{"compound": "Ca2Pt3AuZn4", "space_group": "P-4m2", "system": "197Au Mössbauer spectrum", "method": "r2SCAN", "Mössbauer quadrupole splitting of gold [mm/s]": 2.24, "EFG tensor eigenvalue V_zz for Au [×10²¹ V/m²]": 21.1, "EFG asymmetry (Au)": 0.00}
{"compound": "Na₂HgIn₂Cl₆", "space_group": "C2/m", "method": "r²SCAN+rVV10", "abs(C_Q) for Hg [MHz]": 40.7, "highest nuclear quadrupole resonance frequency of mercury [MHz]": 22.7}
{"compound": "WFeIr₂", "space_group": "Pmmm", "system": "Mössbauer hyperfine parameters of 193Ir", "method": "r2SCAN", "Mössbauer quadrupole splitting of iridium [mm/s]": 1.06, "EFG tensor eigenvalue V_zz for Ir [×10²¹ V/m²]": 6.78, "EFG asymmetry (Ir)": 0.29}
{"compound": "IrCuZn₂", "space_group": "P4/mmm", "system": "Mössbauer hyperfine parameters of 193Ir", "method": "r2SCAN", "Mössbauer quadrupole splitting of iridium [mm/s]": 1.36, "EFG tensor eigenvalue V_zz for Ir [×10²¹ V/m²]": 8.85, "EFG asymmetry (Ir)": 0.00}
{"compound": "In₃NpBr₇", "space_group": "Cm", "method": "r²SCAN+rVV10 shifted to the HSE06 gap", "index of refraction at 589 nm along a principal axis tilted 3° from a": 2.04, "refractive index n along [010] at λ = 589 nm": 2.20, "refractive index at 589 nm approximately along c*": 2.38}
{"compound": "monoclinic WO₃", "space_group": "P2₁/c", "system": "substitutional Sb on the W site (Sb(W)), Wyckoff site 4e at 0.03, 0.03, 0.28, growth conditions giving the lowest defect formation energy", "method": "r²SCAN with HSE06 band edges", "formation energy at the VBM for charge state 0 [eV]": 2.17, "formation energy at the VBM for charge state -1 [eV]": 3.08}
{"compound": "Bi/Cd₂SeTe (001) interface", "method": "r²SCAN with HSE06 band edges", "remark": "this method failed a lab check: a barrier's change between two contacts on one III–V crystal; this method failed a lab check: a barrier's change between two nitrides or other such compounds on Si or Ge", "n-type barrier height [eV]": 0.35}
{"compound": "Ba₂ZrSnO₆", "space_group": "Fm3̄m", "system": "conduction electrons", "method": "HSE06 with spin–orbit coupling", "maximum power factor divided by relaxation time at room temperature with a Seebeck coefficient magnitude of at least 100 μV/K [×10¹⁰ W/(m K² s)]": 8.2, "maximum power factor divided by relaxation time at 600 K with a Seebeck coefficient magnitude of at least 100 μV/K [×10¹⁰ W/(m K² s)]": 28}
{"compound": "Ga₂SeS₂", "space_group": "Cc", "method": "r2SCAN", "hole polaron effective mass [mₑ]": 2.2}
{"compound": "Ba₂AgAuSb₂", "space_group": "P6̄m2", "method": "r²SCAN+rVV10", "EFG tensor eigenvalue V_zz for Au [×10²¹ V/m²]": 41.4, "EFG asymmetry (Au)": 0.00, "abs(C_Q) for Au [MHz]": 548, "highest nuclear quadrupole resonance frequency of gold [MHz]": 274}
{"compound": "V4Rh4Pt5", "space_group": "I4/m", "method": "r2SCAN", "EFG asymmetry (V)": 0.18}
{"compound": "Co₃Cr₃Te₂O₁₆", "space_group": "Cm", "method": "HSE06", "theoretical energy band gap [eV]": 1.32}